Compound, Space group, Theory, Result
Al2Cu2PtRhTi2, "P-4m2, #115", r2SCAN, EFG V_zz (Ti) -0.11 ×10²¹ V/m²; (V_xx − V_yy)/V_zz at the Ti site 0.86; modulus of the titanium nuclear quadrupole coupling e²Qq/h 0.667 MHz; position of the highest-frequency peak in the titanium NQR spectrum 0.132 MHz; EFG V_zz (Rh) 0.07 ×10²¹ V/m²; (V_xx − V_yy)/V_zz at the Rh site 0.00
MoTe2Zr6, "P-62m, #189", r2SCAN, EFG V_zz (Mo) 5.05 ×10²¹ V/m²; (V_xx − V_yy)/V_zz at the Mo site 0.00; modulus of the molybdenum nuclear quadrupole coupling e²Qq/h 2.69 MHz; position of the highest-frequency peak in the molybdenum NQR spectrum 0.806 MHz; EFG V_zz (Te) -7.57 ×10²¹ V/m²; (V_xx − V_yy)/V_zz at the Te site 0.00